First-principles data

orthorhombic CoVSe4 (Cmmm) | LDA | enthalpy of formation: -0.38 eV per atom
BiSbSeTe2 (Imm2) | PBEsol | enthalpy of formation: -0.06 eV per atom